First-principles data

Compound	Space group	System	Method	Calculated E_gap [eV]
Cd₃Cu₂P₁₀	R3m	-1% [11̄00] uniaxial strain	PBE	0.88
ordered Sn₀.₂₅Si₀.₇₅	P3m1	-	PBE0	1.23
cubic spinel zinc indate	-	(001)-plane biaxial strain: +1%	PBEsol	1.03
Ga₂NP	P4̄m2	-3.6% [100] uniaxial strain	PBE	0.00